Calculations on the (110) face of Fe2NiRu (P4/mmm) (4.2 Å film) with PBE yield an E_vac − EF of 4.72 eV.